Simulation summary

[DFT (r2SCAN)] ordered Sr0.5Ca0.5Zn (No. 26): clean-limit λ_L (r2SCAN, SOC-corrected where applicable) = 63 nm, clean-limit coherence length (r2SCAN, with any SOC correction) = 2089 nm, λ⟨ω²⟩ (r2SCAN, with any SOC correction) = 57 meV², α²F-weighted log-average phonon energy from r2SCAN, including any correction for SOC = 9.5 meV